CuAgBr2 [P-4m2, No. 115]
functional: PBE0
remark: doubtful: it includes the strain energy of another functional's geometry
E_mix (ref. AgBr and CuBr, both F-43m): 7.467 meV atom⁻¹